DFT results

Pd3S(001) [Cmcm] on a TiO2(101) [I41/amd] substrate
functional: r2SCAN+rVV10
shortest distance across: 2.12 Å
interface dipole: -0.31 eV

CuAl(11-2) [C2/m] on a KSmS2(10-14) [R-3m] substrate
functional: r2SCAN+rVV10
shortest distance across: 2.30 Å
interface dipole: 1.26 eV

ScAl3(110) [Pm-3m] on a CuGaTe2(110) [I-42d] substrate
functional: r2SCAN+rVV10
shortest distance across: 2.43 Å
interface dipole: -0.87 eV

CsH(100) [Fm-3m] on a BaAu2O4(112) [I41/a] substrate
functional: r2SCAN+rVV10
shortest distance across: 1.56 Å
interface dipole: -2.30 eV

MoGe2(001) [Pnma] on a HfO2(111) [Fm-3m] substrate
functional: r2SCAN+rVV10
shortest distance across: 2.12 Å
interface dipole: 0.13 eV

P4/mmm TiAlN2(001) [rock salt (100)] on Pnma SrCaSi(001)
functional: r2SCAN+rVV10
shortest distance across: 2.66 Å
interface dipole: -0.36 eV

Y2BiO2(001) [I4/mmm] on a HfSe3(001) [P21/m] substrate
functional: r2SCAN+rVV10
shortest distance across: 2.86 Å
interface dipole: -0.80 eV

P63/mmc AuSn(10-11) on Pm-3m RbCaF3(100)
functional: r2SCAN+rVV10
shortest distance across: 2.35 Å
interface dipole: 1.31 eV